Calculated properties

magnesite (MgCO3) (R-3c), +3.6% uniaxial strain along [11-20] | DFT-PBE | lowest ω_opt(Γ) (< 0 if imaginary) 191.7 cm^-1 | one-third of the trace of the high-frequency dielectric tensor 2.741 | zero-frequency electronic refractive index (directional average) 1.656; vs measured: unstrained MgCO3 (calcite type, R-3c): refractive index = 1.634 (geometric mean of ordinary (twice) and extraordinary indices)
CaSr3Se4 (#65), -1.6% equibiaxial strain in (001) | PET-OMAD-S+D3(BJ) (machine-learned potential) | lowest ω_opt(Γ) (< 0 if imaginary) 61.47 cm^-1
PbGeAs2 (R3m) | PET-OMat-S+D3(BJ) (machine-learned potential) | lowest ω_opt(Γ) (< 0 if imaginary) 39.00 cm^-1
InCdAlO4 (#160) | MACE-MPA-0+D3(BJ) (machine-learned potential) | lowest ω_opt(Γ) (< 0 if imaginary) 70.78 cm^-1
SnSi3Ge4 (#38), -1% equibiaxial strain in (001) | GFN1-xTB (tight binding) | lowest ω_opt(Γ) (< 0 if imaginary) 32.85 cm^-1
lonsdaleite-type Sn | DFT (LDA) | lowest ω_opt(Γ) (< 0 if imaginary) 25.66 cm^-1
NbMnO4 (#65) | DFT-PBEsol (remark: not the ground state) | lowest ω_opt(Γ) (< 0 if imaginary) 82.62 cm^-1
Al3Fe3Se4O4 (#160) | PET-OMat-S (machine-learned potential) | lowest ω_opt(Γ) (< 0 if imaginary) -121.1 cm^-1
TiSiC2 (#156), uniaxial [0001] strain of +1%, laterally clamped | PET-MAD-S 1.6 (machine-learned potential) | lowest ω_opt(Γ) (< 0 if imaginary) 232.1 cm^-1
Al4AsSb3 (I-42m), +2.4% biaxial strain in the (001) plane, other dimensions held | DFT-PBEsol | lowest ω_opt(Γ) (< 0 if imaginary) 72.39 cm^-1
hexagonal close-packed Ti, -1% equibiaxial strain in (0001) | MACE-MPA-0 (machine-learned potential) | lowest ω_opt(Γ) (< 0 if imaginary) 113.3 cm^-1
KTlSnF6 (P3m1) | SevenNet-0 (machine-learned potential) | lowest ω_opt(Γ) (< 0 if imaginary) -41.30 cm^-1
InAl2As2Bi (#156) | PET-OMAD-S (machine-learned potential) | lowest ω_opt(Γ) (< 0 if imaginary) 31.98 cm^-1
wurtzite GaAs | bond-order (force field) | lowest ω_opt(Γ) (< 0 if imaginary) 93.54 cm^-1
zincblende InP, -1.5% equibiaxial strain in (001) | RPBE | lowest ω_opt(Γ) (< 0 if imaginary) 278.7 cm^-1
ZnSiN2 (#156) | DFT-PBE | lowest ω_opt(Γ) (< 0 if imaginary) 164.9 cm^-1